Computed values

NaH2OCl (Cmcm, No. 63), at 1.5 GPa by PBEsol -> maximum distance from O to its first-shell neighbors 0.995 Å, ΔV/V -5.628 %
PTaO4 (Cmmm), +1% uniaxial strain along [010] by PBEsol -> maximum distance from O to its first-shell neighbors 1.762 Å, strain averaged over the two transverse directions -0.150 %
WGe2SiO8 (Immm, No. 71) by PBE -> maximum distance from O to its first-shell neighbors 2.023 Å
TiSnO4 (Pnc2, No. 30), -1.6% uniaxial strain along [010] by PBE -> maximum distance from O to its first-shell neighbors 2.230 Å, strain averaged over the two transverse directions 0.590 %
VTiNbO6 (Cm, No. 8), -3% biaxial strain in the (001) plane by PBE -> maximum distance from O to its first-shell neighbors 2.172 Å, strain perpendicular to the (001) plane 3.463 %
CdSnSiGeO7 (P1, No. 1), -2.4% uniaxial strain along [010] by r2SCAN -> maximum distance from O to its first-shell neighbors 1.764 Å, strain averaged over the two transverse directions 0.888 %
HfWO5 (Pm), +1% biaxial strain in the (001) plane by PBEsol -> maximum distance from O to its first-shell neighbors 2.151 Å, strain perpendicular to the (001) plane -0.387 %
Ca2ZnO3 (Immm, No. 71), +3.6% biaxial strain in the (001) plane by PBE -> maximum distance from O to its first-shell neighbors 2.468 Å, strain perpendicular to the (001) plane -1.935 %
WTi3O8 (C222, No. 21), +3% biaxial strain in the (010) plane by PBEsol -> maximum distance from O to its first-shell neighbors 2.079 Å, strain perpendicular to the (010) plane -4.511 %
TiSiO4 (Cmmm, No. 65), -2% biaxial strain in the (001) plane by PBE -> maximum distance from O to its first-shell neighbors 1.969 Å, strain perpendicular to the (001) plane 1.246 %
W2MoO9 (Cmmm, No. 65), +4.5% biaxial strain in the (001) plane by PBEsol -> maximum distance from O to its first-shell neighbors 1.976 Å, strain perpendicular to the (001) plane -0.496 %
Hf3N2O3 (Cmcm, No. 63), +1.5% uniaxial strain along [001] by r2SCAN -> maximum distance from O to its first-shell neighbors 2.329 Å, strain averaged over the two transverse directions -0.338 %
WCrO4 (Cmmm, No. 65), +0.5% uniaxial strain along [001] by PBE -> maximum distance from O to its first-shell neighbors 2.018 Å, strain averaged over the two transverse directions -0.149 %
LiGeNbO5 (Pnma, No. 62), -1.5% uniaxial strain along [100] by PBE -> maximum distance from O to its first-shell neighbors 1.903 Å, strain averaged over the two transverse directions 0.395 %
BaSrTi2O6 (I4mm, No. 107) by PBEsol (remark: doubtful) -> maximum distance from O to its first-shell neighbors 2.094 Å
MgCoO2 (Pmn2_1, No. 31), +2% biaxial strain in the (010) plane by PBEsol -> maximum distance from O to its first-shell neighbors 1.984 Å, strain perpendicular to the (010) plane -2.383 %
Zr3N2O3 (Cmc2_1, No. 36) by PBEsol -> maximum distance from O to its first-shell neighbors 2.340 Å
SnSiO4 (Pmn2_1, No. 31), +1% biaxial strain in the (001) plane by PBE -> maximum distance from O to its first-shell neighbors 2.124 Å, strain perpendicular to the (001) plane -1.058 %
CdZn2O3 (Cmc2_1, No. 36), +2% biaxial strain in the (001) plane by PBE -> maximum distance from O to its first-shell neighbors 2.263 Å, strain perpendicular to the (001) plane -2.132 %
WRu3O8 (P2/m, No. 10), +3% biaxial strain in the (001) plane by r2SCAN -> maximum distance from O to its first-shell neighbors 2.085 Å, strain perpendicular to the (001) plane -4.492 %
monoclinic GaAlO3 (C2/m, No. 12), -1% biaxial strain in the (001) plane by PBEsol -> maximum distance from O to its first-shell neighbors 2.057 Å, strain perpendicular to the (001) plane 0.616 %
TiTaO4 (Cmmm, No. 65), at 5 GPa by PBEsol -> maximum distance from O to its first-shell neighbors 2.015 Å, ΔV/V -2.098 %
Cd2Sc2InGaO8 (C2/m), -3% biaxial strain in the (010) plane by PBE -> maximum distance from O to its first-shell neighbors 2.206 Å, strain perpendicular to the (010) plane 2.716 %
MgCu2TiO4 (C2/m), +3% biaxial strain in the (100) plane by PBE -> maximum distance from O to its first-shell neighbors 2.188 Å, strain perpendicular to the (100) plane -1.261 %